DFT results

Q: What does DD-PBE0 on HSE06 geometries give for a Hᵢ center in Ge (at the measured lattice, charge 0, spin 1/2, about D3d symmetry, nucleus: Ge with 4 Ge at 2.44 to 2.45 Å, 7.66 Å from the atom with the most spin, mean of 6 alike) (remark: this charge is never the stable one; probably depends on the cell's size; the isotropic part lacks core polarization)?
A: The isotropic hyperfine coupling A_iso of the ⁷³Ge nucleus is -9.54 MHz and the b(⁷³Ge) (hyperfine tensor with A∥ = a + 2b) is -0.04 MHz.

Task: estimate the hybrid DFT (HSE06) result for the Ge_La–Ge_La complex in hexagonal La₂O₃ in P3̄m1 (charge -1, spin 1/2, about C1 symmetry, nucleus: Ge with 3 O at 1.78 to 1.82 Å, part of the defect and with the most spin) (remark: this charge is never the stable one; the isotropic part lacks core polarization).
Answer: isotropic hyperfine coupling A_iso of the ⁷³Ge nucleus -510 MHz and b(⁷³Ge) (hyperfine tensor with A∥ = a + 2b) -19.8 MHz